First-principles data

According to HSE06-D3(BJ)//r2SCAN+rVV10, the reaction N-SiMe(NMe2)2* + NH3 → N-SiMe(NH2)(NMe2)* + HNMe2 (co-reactant's ligand exchange; following N-H* + SiMe(NMe2)3 → N-SiMe(NMe2)2* + HNMe2; the grafted Si is bonded to one NH of the surface) on β-phase Si₃N₄(0001) at coverages of 6.0 NH₂ nm⁻² and 6.0 NH nm⁻² (1.50 nm² supercell) has a calculated gap between the highest occupied and lowest unoccupied levels of the unreacted thin slab (surface states included) of 4.23 eV, a highest occupied level of the slab relative to the vacuum level before the reaction of -5.05 eV, a lowest unoccupied eigenvalue of the slab prior to the step (E_vac = 0) of -0.82 eV, a calculated thin-slab E_g at the TS including surface states of 4.22 eV, a calculated thin-slab E_g including surface states after reaction and desorption of any gaseous byproduct of 4.26 eV and an energy of the slab's highest occupied state with respect to vacuum after reaction and desorption of any gaseous byproduct of -5.09 eV.
According to HSE06-D3(BJ)//r2SCAN+rVV10, the reaction O-AlMeCl* + H2O2 → O-AlCl(OMe)* + H2O (oxidant's insertion; following O-H* + AlMe2Cl → O-AlMeCl* + CH4; the grafted Al is bonded to one O and two OH of the surface) on hydroxylated α-Al2O3(0001), with 15.3 bridging OH per nm² (1.37 nm² cell) (remark: a structure isn't fully relaxed) has a calculated thin-slab E_g at the TS including surface states of 3.41 eV.
According to HSE06-D3(BJ)//r2SCAN+rVV10, the reaction O-H* + O-Ta(NtBu)(NMe2)2* → (O)2Ta(NtBu)(NMe2)* + HNMe2 (later ligand exchange; following O-H* + Ta(NtBu)(NMe2)3 → O-Ta(NtBu)(NMe2)2* + HNMe2; the grafted Ta is bonded to one O of the surface) on amorphous SiO₂ with a surface OH density of 4.1 nm⁻² (1.45 nm² supercell) (remark: may be largely strain; one patch of a glass that a learned potential made) has a calculated thin-slab E_g including surface states after reaction and desorption of any gaseous byproduct of 5.23 eV, an energy of the slab's highest occupied state with respect to vacuum after reaction and desorption of any gaseous byproduct of -6.61 eV and a lowest unoccupied eigenvalue of the final-state slab (E_vac = 0, any gas-phase product removed) of -1.38 eV.
According to r2SCAN+rVV10, the etch step (*Ge)Si(OH)3 + HF(g) → *GeH + SiF(OH)3(g) (HF breaking the last Si-Ge back bond) on slab of Ge(111) whose top-layer atoms are each capped with one H (1.25 nm² surface cell) (remark: its k-points omit Γ, so the gap may be too wide) has a calculated gap between the highest occupied and lowest unoccupied levels of the thin slab before reaction, including surface states of 1.49 eV, a calculated E_g of the thin slab at the TS, surface states included of 1.49 eV and a calculated band gap E_g of the thin slab after reaction (surface states included, any gas-phase product removed) of 1.49 eV.